DFT results

formula	case	functional	remark	result
near-interface Si dangling-bond defect backed by one Si and two O in SiO2 on Si(110)	1.4 Å into the amorphous SiO2 from interface 1, total charge +1, reaction: Si-H + H on an anion → bare Si + H2	r²SCAN + transition-state theory with a kT/h prefactor	one path at one site in one model; the same calculation in HSE06 missed its lab check	order of magnitude, log10(k/s⁻¹), of the forward rate with zero-point vibrational energy correction at 125 °C 10.6; order of magnitude, log10(k/s⁻¹), of the forward rate with zero-point vibrational energy correction at 400 °C 11.8; log10(k_reverse [s⁻¹]) at 125 °C, incl. ZPE 9.3; log10(k_reverse [s⁻¹]) at 400 °C, incl. ZPE 11.0
carbon dangling bond with three silicon back bonds near the interface between SiO2 and the polar surfaces of 4H-SiC	0.8 Å into the 4H-SiC from interface 2, the C face, (000-1), of 4H-SiC against SiO2, total charge 0, reaction: C-H → bare C + H in a nearby bond	r²SCAN + transition-state theory with a kT/h prefactor	one path at one site in one model; the same calculation in HSE06 missed its lab check	order of magnitude, log10(k/s⁻¹), of the forward rate with zero-point vibrational energy correction at 125 °C -30.5; order of magnitude, log10(k/s⁻¹), of the forward rate with zero-point vibrational energy correction at 400 °C -12.5
undercoordinated Si atom with a dangling bond and bonds to one Ge and two Si near the interface of nitrogen-incorporated SiO2 on Si0.75Ge0.25(110) constrained in plane to the Si lattice	0.6 Å into the Si0.75Ge0.25 from interface 1, total charge 0, reaction: Si• + H2 → Si-H + H	RPBE + transition-state theory with a kT/h prefactor	one path at one site in one model; the released atom ends up bonded, not free; the same calculation in HSE06 missed its lab check	order of magnitude, log10(k/s⁻¹), of the forward rate with zero-point vibrational energy correction at 125 °C 2.2; order of magnitude, log10(k/s⁻¹), of the forward rate with zero-point vibrational energy correction at 400 °C 6.8; log10(k_reverse [s⁻¹]) at 125 °C, incl. ZPE 5.9; log10(k_reverse [s⁻¹]) at 400 °C, incl. ZPE 9.0